Within HSE, arsenic incorporated on the nitrogen sublattice paired with fluorine incorporated on the nitrogen sublattice in gallium mononitride (charge +1, spin 1/2, about C1 symmetry, nucleus: N with 4 Ga at 1.92 to 1.96 Å, 3.37 Å from the atom with the most spin, mean of 2 alike) (remark: this charge is never the stable one) is found to have a smallest-magnitude principal value of the ¹⁴N hyperfine tensor of 16.6 MHz, a ¹⁴N A-tensor eigenvalue of intermediate magnitude of 16.7 MHz, a principal ¹⁴N hyperfine coupling constant of largest magnitude of 25.9 MHz and a core-polarization contribution to the ¹⁴N isotropic hyperfine coupling constant of -2.75 MHz.
Within r²SCAN ΔSCF on r²SCAN+rVV10 geometries, an Al atom (in C4H10AlO2; bonded to 2 O, and to 3 O of the surface) of the adsorbed product of the step O-AlMe(OiPr)* + H2O2 → O-Al(OMe)(OiPr)* + H2O (earlier: AlMe2(OiPr) monomer binds at O-H and loses Me as CH4) on hydroxyl-terminated α-Al₂O₃(0001) at a bridging OH coverage of 15.3 nm⁻² (0.73 nm⁻² coverage) (remark: not checked against measurements; the product may have lower forms) is found to have an Al 2p3/2 core-level shift relative to Al bonded to O and 2 C in gas-phase AlMe2(OiPr) of -1.78 eV, an initial-state part of the Al 2p3/2 shift (relative to Al bonded to O and 2 C in gaseous AlMe2(OiPr)) of -0.96 eV and a final-state effect on the Al 2p3/2 binding-energy shift with respect to Al bonded to O and 2 C in gaseous dimethylaluminum isopropoxide of -0.82 eV.
amorphous indium hafnium oxide (In:Hf = 5:1 in atomic ratio) with interstitial hydrogen (number of atoms: 155, sample index: 2) was studied in HISS (remark: a learned potential made the glass; not checked against measurements), where its E_CBM − ε(+1/-1) for the lowest-energy site at each q (hydride only at q = -1) equals -0.62 eV and its Ec − E(+1/-1), lowest-energy site for each charge state equals -0.53 eV.
Within r²SCAN on HSE06 geometries, fluorine incorporated on the oxygen sublattice paired with silicon on the hafnium site in hafnium(IV) silicate in #141 (charge +2, spin 1/2, about C1 symmetry, nucleus: Si with 5 O at 1.69 to 1.93 Å and 1 Si at 2.52 Å, part of the defect, 3.15 Å from the atom with the most spin) is found to have a Voronoi atomic spin population ρ of -0.002 electrons.
Within RPBE//rev-vdW-DF2, SiBrCH₃ on Si-terminated ZrSi₂(021) (cell axes c < a < b) (remark: the same calculation in rev-vdW-DF2 missed its lab check) is found to have a formation energy ΔEf with respect to gaseous CH₄, SiH₄, HBr and H₂ of -0.76 eV.
the reaction Cu(hfac)* → Cu* + hfac* on Al/Cu-terminated η2-CuAl(001) (axes b < c < a) (hfac: hexafluoroacetylacetonate) was studied in rev-vdW-DF2 (remark: this method missed its lab check), where its activation energy from the adsorbed reactant equals 0.83 eV.
a free-standing (011) film of 8 cation layers cut from polar orthorhombic (Pca21) Hf0.5Zr0.5O2 (polar axis c, Hf and Zr in alternate planes, with 1 × (O replaced by NH) on each face per 37 Å² cell) was studied in LDA on r²SCAN+rVV10 geometries (remark: not checked against measurements), where its E(parent bulk) − E(monoclinic P21/c bulk) equals 43.3 meV per cation.
H₂O on Ru(0001) with 11.8 preadsorbed F atoms per nm² (slab cell with a surface area of 1.02 nm²) was studied in rev-vdW-DF2, where its minimum bond length from adsorbed-species oxygen to surface ruthenium equals 2.10 Å and its O–H bond distance in the adsorbate equals 1.00 Å.
Within r²SCAN+rVV10, a single Al adatom on Al(111) with Ir in a quarter of its top layer (remark: this method missed its lab check on metal adatoms; a lower site may have been missed; the added element's arrangement is assumed; one such structure, met by chance) is found to have an E_ads relative to the isolated atom, incorporated or surface-restructured configuration of -5.157 eV.
a Pca2_1 HfO₂(001) ferroelectric capacitor with RuAl(110) top and bottom electrodes in short circuit (MFM stack with abrupt interfaces, single-domain FE of 8 cation layers, CsCl-type RuAl strained to the FE lattice, P counted from nonpolar cubic fluorite) was studied in LDA on r²SCAN+rVV10 geometries (remark: not checked against measurements), where its out-of-plane internal field E_int in the film (positive if parallel to the polarization) equals 3.6 MV/cm.
the reaction W(C₆H₆)₂(g) + 3 N₂H₄(g) → W(s) + C₆H₆(g) + 6 HCN(g) + 6 H₂(g) was studied in optB88-vdW//rev-vdW-DF2 (remark: this method missed its lab check, putting depositions too far uphill), where its ΔE_elec of reaction equals 4.05 eV, its reaction free energy at 200 °C with each gas at 1 bar equals -3.87 eV, its reaction free energy at 300 °C with each gas at 1 bar equals -5.17 eV and its reaction free energy at 400 °C with each gas at 1 bar equals -6.48 eV.
Within r²SCAN with HSE06 band edges, palladium incorporated on the zinc sublattice in zinc-blende ZnS in #216 (remark: less sure for a partly filled d or f shell; the host's gap may be too narrow) is found to have a (0/+) thermodynamic transition level above the valence band edge of 0.71 eV, a (0/+) thermodynamic transition level below the conduction band edge of 2.67 eV, a (-/0) thermodynamic transition level above the valence band edge of 1.81 eV, a (-/0) thermodynamic transition level below the conduction band edge of 1.57 eV, a (2-/-) thermodynamic transition level above the valence band edge of 2.98 eV and a (2-/-) thermodynamic transition level below the conduction band edge of 0.40 eV.
Within HSE, an O vacancy holding one H (charge 0; as H on metal; the missing O was bonded to 1 In and 2 Ga; nearest metals Ga at 1.7 Å, In at 2.2 Å, Ga at 2.4 Å, Ga at 3.4 Å and Ga at 3.8 Å) in amorphous In-Ga-Zn oxide (In:Ga:Zn = 2:3:1) (remark: not checked against measurements; a learned potential made the glass) is found to have a ΔE vs. the mean of the q+1 and q−1 charge states (state q never stable if ΔE > 0) of 1.02 eV.
monoclinic (P21/c) Hf0.5Zr0.5O2 with Al on 3.12% of the cation sites, Gd on 3.12% of the cation sites and compensating vacancies on 1.56% of the O sites (stress-free, one quasi-random Hf15Zr15AlGdO63 cell) was studied in r²SCAN+rVV10 (remark: not checked against measurements), where its pseudocubic short-axis length equals 5.123 Å, its bpc (apc ≤ bpc ≤ cpc) equals 5.200 Å and its long-axis lattice parameter of the pseudocubic cell equals 5.268 Å.
The reaction Te-O + NH3 → Te-NH2 + H-O of one molecule with one Te-O bond in TeO₂ in non-crystalline form (attack on the Te of an TeO4 unit at one 1.95 Å bond chosen for a low saddle point, leaving O shared by 2 Te with a bridging angle of 134°) was studied in r²SCAN+rVV10 (remark: not checked against measurements; a learned potential made the glass), where its relative energy ΔE of the reactant complex (free gas + empty glass = 0) equals 0.04 eV.
Within r²SCAN, Zn on Ge's site at the Lomer edge dislocation in Ge in Fd-3m (Burgers vector 1/2⟨110⟩, line along ⟨110⟩, glide plane (001), core structure: 5/7 ring, one defect per 16.1 Å of line) (remark: the crystal between the cell's cores is strongly sheared) is found to have a dNN(Zn), bulk, q = -2 of 2.38 Å and a Löwdin partial charge of Zn in the bulk for the -2 charge state of 1.28 e.
A surface Al atom (bonded to 3 N, and to C of the adsorbate; level with the adsorbate-free surface's top heavy atom) beside intact adsorbed hexafluorobutadiene on clean AlN(101̄0) (1.08 nm⁻² coverage) was studied in r²SCAN ΔSCF on r²SCAN+rVV10 geometries (remark: its lab check passed, but had no case like this; at best metastable, as a reacted form is lower), where its XPS chemical shift of Al 2p3/2 from the substrate component equals 0.75 eV, its initial-state contribution to the Al 2p3/2 core-level shift relative to the substrate peak equals 0.70 eV and its Al 2p3/2 XPS shift due to final-state effects, measured from the substrate's own peak equals 0.05 eV.
Within rev-vdW-DF2 with HSE06 band edges, platinum at an interstitial site in greenockite (cadmium monosulfide) (chemical potentials referenced to the elemental phases) (remark: a lower state may be missing; not checked against measurements) is found to have a defect formation energy E^f for a mid-gap Fermi level of 1.95 eV and a favored charge state for the Fermi level at the gap center of 0.00 e.
Within transition-state theory with Eckart tunneling on r²SCAN-D4//ωB97X-D3(BJ), the gas-phase protolysis TaI5 + PH3 → Ta(PH2)I4 + HI (remark: the same calculation in ωB97M-V missed its lab check on rates) is found to have a log10 k at 100 °C (high-pressure limit, k in cm³ molecule⁻¹ s⁻¹) of -23.0, a log10 k at 200 °C (high-pressure limit, k in cm³ molecule⁻¹ s⁻¹) of -21.0, a log10 k at 300 °C (high-pressure limit, k in cm³ molecule⁻¹ s⁻¹) of -19.6 and a log10 k at 400 °C (high-pressure limit, k in cm³ molecule⁻¹ s⁻¹) of -18.6.
Within TASK on r²SCAN geometries, Ta-substituted beta-Ga₂O₃ (C2/m, Ga-site fraction 2.5%, dopant concentration 9.5×10²⁰ cm⁻³) (periodic neutral impurity centers of C1h symmetry, 6 O in the first coordination shell, pristine r2SCAN lattice vectors, non-SOC calculation) (remark: the same calculation in HSE06 missed its lab check) is found to have a Moss–Burstein shift from rigid-band filling of the pure host to the same electron concentration of 0.982 eV, a rigid-band conductivity effective mass of the pure host at the same free-electron density of 0.438 m₀ and an unscreened free-carrier plasma energy from rigid filling of the undoped host's conduction bands to the same electron concentration of 1.73 eV.
(001)-oriented polar orthorhombic Hf₀.₅Zr₀.₅O₂ (space group Pca2_1) between short-circuited (110)-oriented tungsten electrodes (8-cation-plane ordered-alloy film, bcc W electrodes strained to the film's in-plane lattice, abrupt monodomain model, P referenced to cubic fluorite, top electrode's interfacial plane replaced by Ru, polarization directed toward the top interface) was studied in r²SCAN+rVV10 (remark: not checked against measurements; an electrode reconstructed), where its out-of-plane polarisation at the film centre normalised to the bulk value equals 114 %.
Within HSE, rhodium incorporated on the zirconium sublattice in zircon (ZrSiO₄) (chemical potentials referenced to the elemental phases) (remark: a hybrid suits this metal reservoir poorly; not checked against measurements) is found to have a defect formation energy E^f for a mid-gap Fermi level of 10.45 eV, a favored charge state for the Fermi level at the gap center of -1 e, a defect formation energy at the valence band maximum (q = +3) of 10.42 eV, a defect formation energy at the valence band maximum (q = +1) of 11.43 eV, a defect formation energy at the valence band maximum (q = 0) of 11.99 eV and a defect formation energy at the valence band maximum (q = -1) of 13.68 eV.
Hᵢ diffusion in Nb₄N₃ in #139 (highest-energy TS for 3D migration, H neighbors: 1 N) was studied in r²SCAN (remark: rough, from a coarse k-mesh), where its relaxation volume ΔV_rel equals 5.0 Å3.
A C atom (in C2H5S; bonded to 3 H and C) of reacted EtSH (split into C2H5S (on Si) and H (on Si)) on bare Si(111), with adatoms and rest atoms (2×2) (coverage 0.65 per nm²) was studied in HSE06 ΔSCF on r²SCAN+rVV10 geometries (remark: not checked against measurements; the real surface's full reconstruction is left out; other products may be lower), where its C 1s XPS chemical shift from C bound to 3 H and one C in gas-phase CH3CH2SH equals -1.49 eV.